Task: estimate the GGA-PBEsol result for a (110)-oriented MgRuGa surface (I4mm) (t_film = 9.0 Å).
Answer: DOS within ~0.2 eV of EF 0.738 states/eV per atom